First-principles data

At the DFT-r2SCAN level, BeLiNaF4 (space group I-4) shows a bulk modulus of 32 GPa.